Calculated properties

compound; system; theory; remark; quadrupole coupling C_Q of ⁶⁷Zn [MHz]
InGaZnO4 in a low-density amorphous state at 4.75 g/cm³; "Zn atom (bonded to 4 O; 3.51 Å from the defect) at interstitial H (charge -1; as H on metal; nearest metals Ga at 1.6 Å, Zn at 2.4 Å, Ga at 3.3 Å, Zn at 3.4 Å and Zn at 3.5 Å)"; HSE06 on r2SCAN geometries; "such values missed their lab check; a learned potential made the glass; usually not the lowest form at this charge"; -20.1